Computed values

Co (0001), bare, reaction CoCp2 → C10H9Co* + H* (by C-H scission; CoCp2 = bis(cyclopentadienyl)cobalt), surface cell area 0.84 nm²; rev-vdW-DF2//r2SCAN+rVV10 (remark: r2SCAN+rVV10 missed its lab check on barriers); E<sub>TS</sub> − E(separated reactants) -1.05 eV